Compound  Space group  Case  Method  Mean distance from P to 3 W neighbours (for the defect's P) [Å]
2H-WSe2  P63/mmc  P on Se's site, 2H polytype, at the measured lattice, charge -1, C3v symmetry  GGA-PBEsol  2.442